Simulation summary

amorphous MoO3 with 4.1 × 10¹⁴ OH/cm² (model of Mo native oxide), reaction C2H3O2* + H2 → AcOH + H* at a full inhibitor layer of acetic acid (bound by AcOH + OH* → C2H3O2* + H2O; 4.1 per nm²), lateral cell area 1.46 nm², under 10 Pa of gas by transition-state theory on r2SCAN+rVV10 (remark: this method missed its lab check on layers' densities and losses; an upper limit; from a constrained structure, not a true saddle; one patch of a glass that a learned potential made; the loss may only thin the layer; the reference surface relaxed to a lower form; with estimated vibrations) → common logarithm of the net per-site reaction rate in s⁻¹ at 150 °C, competition from other reactions ignored -12.1, common logarithm of the net per-site reaction rate in s⁻¹ at 250 °C, competition from other reactions ignored -9.0, common logarithm of the net per-site reaction rate in s⁻¹ at 350 °C, competition from other reactions ignored -6.9, common logarithm of the net per-site reaction rate in s⁻¹ at 450 °C, competition from other reactions ignored -5.4
W(110) (clean surface), reaction [C4H9S]* + Hf(OiPr)4 → OiPr* + [C4H9S]Hf(OiPr)3 (Hf(OiPr)4 = tetraisopropoxohafnium) at a full inhibitor layer of butanethiol (bound by BuSH → C4H9S* + ½ H2; 6.1 per nm²), less one molecule per cell,, lateral cell area 1.48 nm², under 10 Pa of gas by transition-state theory on r2SCAN+rVV10 (remark: not checked against measurements; from a constrained structure, not a true saddle; the final products' energy is unknown; the reference layer relaxed to a lower form; with estimated vibrations) → common logarithm of the net per-site reaction rate in s⁻¹ at 150 °C, competition from other reactions ignored -77.0, common logarithm of the net per-site reaction rate in s⁻¹ at 250 °C, competition from other reactions ignored -63.4, common logarithm of the net per-site reaction rate in s⁻¹ at 350 °C, competition from other reactions ignored -54.1
clean distorted cubic-phase TaN(100), reaction Ru(EtCp)2 → C14H17Ru* + H* (by C-H scission, on the surface's metal atoms; Ru(EtCp)2 = bis(ethylcyclopentadienyl)ruthenium), lateral cell area 1.54 nm², under 10 Pa of gas by transition-state theory on rev-vdW-DF2//r2SCAN+rVV10 (remark: this method missed its lab check on sticking probabilities; a higher saddle may lie on the way; a structure isn't fully relaxed; its electronic state is in doubt; the ideal slab's distortion is peculiar to this cell; with estimated vibrations) → common logarithm of the net per-site reaction rate in s⁻¹ at 150 °C, competition from other reactions ignored -3.3, common logarithm of the net per-site reaction rate in s⁻¹ at 250 °C, competition from other reactions ignored -3.1, common logarithm of the net per-site reaction rate in s⁻¹ at 350 °C, competition from other reactions ignored -2.9, common logarithm of the net per-site reaction rate in s⁻¹ at 450 °C, competition from other reactions ignored -2.8
a-SiO2 with an OH site density of 4.1 sites/nm², reaction O-H* + MoO2Cl2 → O-MoO2Cl* + HCl at a full inhibitor layer of phenylphosphonic acid (bound by PhPO3H2 + OH* → PC6H6O3* + H2O; 3.4 per nm²), lateral cell area 1.45 nm², under 10 Pa of gas by transition-state theory on optB88-vdW//r2SCAN+rVV10 (remark: not checked against measurements; a higher saddle may lie on the way; a surface atom is drawn up, over an unknown barrier; an unconfirmed saddle; one patch of a glass that a learned potential made; the slab has a lower form; with estimated vibrations) → common logarithm of the net per-site reaction rate in s⁻¹ at 250 °C, competition from other reactions ignored -13.6, common logarithm of the net per-site reaction rate in s⁻¹ at 400 °C, competition from other reactions ignored -10.7, common logarithm of the net per-site reaction rate in s⁻¹ at 550 °C, competition from other reactions ignored -8.9
Cu(111) (clean surface), reaction [C4H11O3Si]* + Ru(tmm)(CO)3 → [C4H11O3Si]Ru(tmm)(CO)2* + CO (Ru(tmm)(CO)3 = tricarbonyl(trimethylenemethane)ruthenium) at a full inhibitor layer of butyltrihydroxysilane (bound by Si(nBu)(OH)3 → SiC4H11O3* + ½ H2; 5.4 per nm²), lateral cell area 1.48 nm², under 10 Pa of gas by transition-state theory on rev-vdW-DF2//r2SCAN+rVV10 (remark: not checked against measurements; from a constrained structure, not a true saddle; the final products' energy is unknown; the reference layer relaxed to a lower form; with estimated vibrations) → common logarithm of the net per-site reaction rate in s⁻¹ at 150 °C, competition from other reactions ignored -74.7, common logarithm of the net per-site reaction rate in s⁻¹ at 250 °C, competition from other reactions ignored -60.6, common logarithm of the net per-site reaction rate in s⁻¹ at 350 °C, competition from other reactions ignored -51.1
Mo(110) (clean surface), reaction MoO2Cl2 → MoO2Cl* + Cl* at a full inhibitor layer of pinacolborane (bound by HBpin → BC6H12O2* + ½ H2; 2.6 per nm²), less one molecule per cell,, lateral cell area 1.54 nm², under 10 Pa of gas by transition-state theory on optB88-vdW//r2SCAN+rVV10 (remark: not checked against measurements; the product can fall back, so it assumes a further step that takes 1 s; with estimated vibrations) → common logarithm of the net per-site reaction rate in s⁻¹ at 250 °C, competition from other reactions ignored 0.1, common logarithm of the net per-site reaction rate in s⁻¹ at 400 °C, competition from other reactions ignored 0.1, common logarithm of the net per-site reaction rate in s⁻¹ at 550 °C, competition from other reactions ignored 0.1
Si0.5Ge0.5(100)-(2×1):H (1 H per dimer atom), reaction Si-H* + Hf(NEtMe)4 → Si-NEtMe* + HfH(NEtMe)3 (Hf(NEtMe)4 = tetrakis(ethylmethylamido)hafnium), lateral cell area 1.22 nm², under 10 Pa of gas by transition-state theory on ωB97M-V//r2SCAN+rVV10 (remark: r2SCAN+rVV10 missed its lab check on sticking probabilities; a lower path may exist; crowded by its periodic images; one random arrangement of the alloy; with estimated vibrations) → common logarithm of the net per-site reaction rate in s⁻¹ at 150 °C, competition from other reactions ignored -3.5, common logarithm of the net per-site reaction rate in s⁻¹ at 250 °C, competition from other reactions ignored -3.3, common logarithm of the net per-site reaction rate in s⁻¹ at 350 °C, competition from other reactions ignored -3.2, common logarithm of the net per-site reaction rate in s⁻¹ at 450 °C, competition from other reactions ignored -3.1
amorphous HfO2 with 6.7 OH per nm², reaction [C4H9S]* + Hf(NO3)4 → NO3* + [C4H9S]Hf(NO3)3 at a full inhibitor layer of butanethiol (bound by BuSH + OH* → C4H9S* + H2O; 3.3 per nm²), less one molecule per cell,, 1.19 nm² cell, gas at 10 Pa by transition-state theory on HSE06-D3(BJ)//r2SCAN+rVV10 (remark: not checked against measurements; no saddle was found; one patch of a glass that a learned potential made; the products lie above the transition state; with estimated vibrations) → common logarithm of the net per-site reaction rate in s⁻¹ at 150 °C, competition from other reactions ignored -10.6, common logarithm of the net per-site reaction rate in s⁻¹ at 250 °C, competition from other reactions ignored -5.1, common logarithm of the net per-site reaction rate in s⁻¹ at 350 °C, competition from other reactions ignored -3.3